[r²SCAN+rVV10 shifted to the HSE06 gap] orthorhombic BeBrI (space group Ima2): long-wavelength refractive index = 1.88, ε_inf = 3.54, refractive index at a wavelength of 589 nm = 1.92, Δn (long-wavelength limit) = 0.062, birefringence Δn at 589 nm = 0.067, Abbe value = 33
[r²SCAN shifted to the HSE06 gap] monoclinic Ag₂CuF₆Rh (space group P2₁/c): long-wavelength refractive index = 2.51, ε_inf = 6.31, refractive index at a wavelength of 589 nm = 4.83, Δn (long-wavelength limit) = 0.013, birefringence Δn at 589 nm = 0.071, direct absorption onset at α = 1 μm⁻¹ = 1.96 eV
[r²SCAN+rVV10 shifted to the HSE06 gap] triclinic C₁₁H₁₁N₅O₇ (space group P1̄): long-wavelength refractive index = 1.87, ε_inf = 3.51, refractive index at a wavelength of 589 nm = 2.03, Δn (long-wavelength limit) = 0.618, birefringence Δn at 589 nm = 0.824, direct absorption onset at α = 1 μm⁻¹ = 2.71 eV
[r²SCAN+rVV10 shifted to the HSE06 gap] BeCdSn2As4 (space group I-4): long-wavelength refractive index = 3.47, ε_inf = 12.1, refractive index at a wavelength of 589 nm = 4.18, Δn (long-wavelength limit) = 0.050, birefringence Δn at 589 nm = 0.149, direct absorption onset at α = 1 μm⁻¹ = 0.93 eV
[r²SCAN shifted to the HSE06 gap] orthorhombic palladium(IV) fluoride (PdF₄) (space group P2₁2₁2₁): long-wavelength refractive index = 2.05, ε_inf = 4.19, refractive index at a wavelength of 589 nm = 2.17, Δn (long-wavelength limit) = 0.083, birefringence Δn at 589 nm = 0.113, Abbe value = 8.5
[r²SCAN shifted to the HSE06 gap] Y2CuB4O10 (space group P21/c): long-wavelength refractive index = 1.80, ε_inf = 3.23, refractive index at a wavelength of 589 nm = 1.82, Δn (long-wavelength limit) = 0.051, birefringence Δn at 589 nm = 0.057, Abbe value = 59
[r²SCAN+U shifted to the HSE06 gap] FeSc2SnO6 (space group P1): long-wavelength refractive index = 2.04, ε_inf = 4.18, refractive index at a wavelength of 589 nm = 2.10, Δn (long-wavelength limit) = 0.048, birefringence Δn at 589 nm = 0.050, direct absorption onset at α = 1 μm⁻¹ = 3.35 eV
[r²SCAN+rVV10 shifted to the HSE06 gap] triclinic C₁₂H₂₆N₈O₁₀Pt (space group P1̄): long-wavelength refractive index = 1.71, ε_inf = 2.91, refractive index at a wavelength of 589 nm = 1.74, Δn (long-wavelength limit) = 0.209, birefringence Δn at 589 nm = 0.228, Abbe value = 28
[r²SCAN+rVV10 shifted to the HSE06 gap] triclinic Ag₅Cl₁₂Na (space group P1̄): long-wavelength refractive index = 3.00, ε_inf = 9.02, refractive index at a wavelength of 589 nm = 2.42, Δn (long-wavelength limit) = 1.740, birefringence Δn at 589 nm = 0.861, direct absorption onset at α = 1 μm⁻¹ = 0.67 eV
[r²SCAN shifted to the HSE06 gap] rhombohedral H₆PmRh (space group R3̄m): long-wavelength refractive index = 2.62, ε_inf = 6.86, refractive index at a wavelength of 589 nm = 2.83, Δn (long-wavelength limit) = 0.076, birefringence Δn at 589 nm = 0.115, direct absorption onset at α = 1 μm⁻¹ = 3.17 eV
[r²SCAN shifted to the HSE06 gap] PbSnO4 (space group Cmmm): long-wavelength refractive index = 2.20, ε_inf = 4.83, refractive index at a wavelength of 589 nm = 2.44, Δn (long-wavelength limit) = 0.075, birefringence Δn at 589 nm = 0.167, direct absorption onset at α = 1 μm⁻¹ = 1.96 eV
[r²SCAN shifted to the HSE06 gap] monoclinic BFKO₄P (space group Cc): long-wavelength refractive index = 1.51, ε_inf = 2.27, refractive index at a wavelength of 589 nm = 1.51, Δn (long-wavelength limit) = 0.018, birefringence Δn at 589 nm = 0.019, Abbe value = 100
[r²SCAN+rVV10 shifted to the HSE06 gap] trigonal Cl₆KMgNp (space group P3̄1c): long-wavelength refractive index = 1.64, ε_inf = 2.70, refractive index at a wavelength of 589 nm = 1.66, Δn (long-wavelength limit) = 0.040, birefringence Δn at 589 nm = 0.045, Abbe value = 46
[r²SCAN shifted to the HSE06 gap] tetragonal MgNbO₆V (space group P4₂nm): long-wavelength refractive index = 2.56, ε_inf = 6.54, refractive index at a wavelength of 589 nm = 2.82, Δn (long-wavelength limit) = 0.053, birefringence Δn at 589 nm = 0.023, direct absorption onset at α = 1 μm⁻¹ = 2.67 eV
[r²SCAN+rVV10 shifted to the HSE06 gap] monoclinic C₄H₁₄N₂O₁₁S₂U (space group C2/c): long-wavelength refractive index = 1.65, ε_inf = 2.73, refractive index at a wavelength of 589 nm = 1.67, Δn (long-wavelength limit) = 0.061, birefringence Δn at 589 nm = 0.058, Abbe value = 42
[r²SCAN+U+rVV10 shifted to the HSE06 gap] rhombohedral Br₈MgMn₃ (space group R3̄m): long-wavelength refractive index = 1.92, ε_inf = 3.68, refractive index at a wavelength of 589 nm = 1.96, Δn (long-wavelength limit) = 0.040, birefringence Δn at 589 nm = 0.045, Abbe value = 32